r2SCAN run on ordered Rb1.5Li0.5CeO3 [No. 12] finished: mean electron mass = 22.00 electron masses
r2SCAN run on BaCaGa4 [Immm] finished: interband ε2 (3 eV) = 15, interband ε2 (5 eV) = 7.0
r2SCAN+rVV10 run on As3In2Sn [No. 44], 119Sn Mössbauer spectrum finished: isomer shift against CaSnO3 or SnO2 (Sn) = 2.23 mm/s, quadrupole splitting (Sn) = 0.42 mm/s, field gradient Vzz (Sn) = -5.04 ×10²¹ V/m², field gradient's asymmetry (Sn) = 0.02
r2SCAN run on BiIr2Mg8 [No. 8] finished: states at Fermi level with spin-orbit coupling = 0.33 per eV per atom
r2SCAN+U run on Na3Mn2SbO6 [C2/m] finished: sizes of spin moments (with spin-orbit coupling, Mn) = 4.26 μB
r2SCAN+rVV10 run on Bi2Te6Tl3Tm [No. 12] finished: volume = 34.4 Å³ per atom
r2SCAN run on ordered Cs0.25Na0.5Li0.25F [No. 63] finished: computed band gap = 7.00 eV
r2SCAN run on Nb2PdSi2 [No. 12] finished: bulk modulus = 199 GPa